First-principles data

We ran r²SCAN on the (111) surface of W31N48 [Amm2] and found that its surface energy is 2.10 J/m².
We ran r²SCAN on a (120) slab of Co<sub>2</sub>MoHfSi<sub>2</sub> [#31] and found that its adsorption energy of whole N2 in r2SCAN is -1.09 eV.
When dysprosium aluminate (DyAlO<sub>3</sub>) [#62] is calculated with HSE (remark: 4f levels left out), the computed band gap is 7.45 eV.
When IrZrSi [#62] is calculated with GGA-PBEsol, the shear modulus is 119 GPa and the Young's modulus is 302 GPa.
When Al<sub>6</sub>Fe [#63] is calculated with r²SCAN, the volume is 14.6 Å³ per atom.
When ZrCaSr<sub>3</sub>O<sub>6</sub> [#167] is calculated with HSE, the computed least direct gap is 5.40 eV and the computed band gap with spin-orbit coupling is 5.29 eV.
When BiLa<sub>2</sub>O<sub>2</sub> [#64] (elements: metals) is calculated with r²SCAN, the energy of the cheapest swap of two unlike atoms is 7.67 eV.
We ran r²SCAN on SnSiS4 [I-4] and found that its shear modulus is 14 GPa and its Young's modulus is 34 GPa.
We ran GGA-PBEsol on a (103) slab of Ac<sub>2</sub>NTe [#129] and found that its surface energy is 0.58 J/m².
We ran GGA-PBEsol on Ag<sub>3</sub>Y<sub>3</sub>Ba<sub>2</sub>NaTe<sub>9</sub> [#63] and found that its net moment is 0.00 μB per atom.
When vanadium dioxyfluoride (VO<sub>2</sub>F) [#14] is calculated with r2SCAN+U+rVV10, the bulk modulus is 25 GPa.
When NaHf2B5 [R-3m] is calculated with r²SCAN, the net moment is 0.00 μB per atom.